First-principles data

RbWF6 [R-3] / TASK (remark: doubtful: the cells may be in different spin or electronic states, so their differences needn't come from the stated change) / near-Fermi-level density of states (DOS, window half-width ≈ 0.2 eV) 1.449 states/eV per atom